| compound | case | method | remark | formation energy [eV] |
|---|---|---|---|---|
| PbZnTe2 | neutral Zn vacancy in a sheet, 36-atom supercell, elemental reference states | PBEsol+D3 | doubtful: it includes the strain energy of another functional's geometry | 1.0 |